r²SCAN gives TiFeCo4Ge2 (I41/amd) a formation enthalpy of -0.33 eV per atom. HSE gives trigonal Ge3Se2 (#164) a magnetization M of 0.00 Bohr magnetons per atom. phonons alone in r²SCAN, at 300 K predicts that YSc2Al9 (Cmmm) has a r2SCAN electron mean free path at 300 K, including any spin-orbit correction of 20.6 nm and a ρph(300 K) of 7.40 μΩ·cm. r²SCAN gives ScZr2 (R-3m) a bulk modulus of 78 GPa. Boltzmann equation in r²SCAN+rVV10, with Co's mass set to 9 predicts that ZnCoS2 (P-4m2) (temperature: 300, mass of: Co, mass: 9.0) (remark: without scattering by spins) has an orientation-averaged phonon thermal conductivity at 300 K from the Boltzmann transport equation using r²SCAN and a modified mass for one element of 28.72 W/(m K), a maximum directional κL at 300 K from the r2SCAN phonon Boltzmann transport equation with one element's mass modified of 32.12 W/(m K), a lowest directional κL at 300 K (r2SCAN, phonon BTE, mass of one element altered) of 21.93 W/(m K), a ratio of κph along the most conductive direction to that along the least conductive at 300 K with one element assigned a different mass (Boltzmann transport, r²SCAN meta-GGA) of 1.46, an isotopically pure average lattice thermal conductivity at 300 K (r2SCAN, BTE, one element's mass changed) of 31.15 W/(m K) and a lattice thermal conductivity along the a axis at 300 K from the Boltzmann transport equation in r2SCAN with the atomic mass of one element changed of 32.12 W/(m K). r²SCAN predicts that tetragonal IrYCa4 (#87) has a magnetization M of 0.00 Bohr magnetons per atom. r²SCAN gives hexagonal Zn5Nd (#191) a modulus of rigidity of 46 GPa and a Young's modulus of elasticity of 117 GPa. r²SCAN gives V3BeN (Cmcm) a bulk modulus of 230 GPa. r²SCAN gives orthorhombic AgSr2N (#63) a formation enthalpy of -0.53 eV per atom. isotropic Eliashberg theory in r²SCAN gives Zr3CdO (Cmcm) (spin-orbit: if heavy) a superconducting critical temperature Tc from the isotropic Eliashberg equations of 0.4 K. HSE06+D3 predicts that rhombohedral MnCu2Te2 (#166) has a calculated minimum direct band gap of 1.40 eV, a mass density of 7.08 g/cm³ and an energy relative to competing phases of 0 meV atom⁻¹. r²SCAN predicts that monoclinic ordered NiGe0.5Si0.5 (#11) has a mass density of 7.18 g/cm³, an energy relative to competing phases of 33 meV atom⁻¹, an E_coh of 4.83 eV per atom and an electronic DOS g(EF) of 0.27 per eV per atom. r²SCAN gives tetragonal AlTa4HfGe2 (#140) a bulk modulus of 189 GPa. r²SCAN predicts that orthorhombic AlY (#63) (remark: the magnetic order is undecided) has a magnetization M of 0.20 Bohr magnetons per atom. r²SCAN+rVV10 gives orthorhombic TaCs3Te4 (#62) (non-spin-polarized) a calculated minimum direct band gap of 1.94 eV. r²SCAN gives a (21-32)-oriented hexagonal Al3Hf5N surface (#193) a γ_surf of 2.11 J m-2.